DFT results

PdNiGeSi (space group Pm, no. 6) by DFT (LDA) → V/N 13 Å³/atom
manganese nickel antimonide (Mn$_2$Ni$_3$Sb) (space group P$\bar{3}$m1, no. 164) by DFT-PBE → V/N 13 Å³/atom
neodymium copper sulfide (Nd$_2$CuS$_4$) (space group I4/mmm, no. 139) by DFT-PBEsol → V/N 20 Å³/atom
cadmium tantalum vanadium oxide (CdTaVO$_6$) (space group Cm, no. 8) by PET-MAD-S 1.6+D3(BJ) (machine-learned potential) → V/N 12 Å³/atom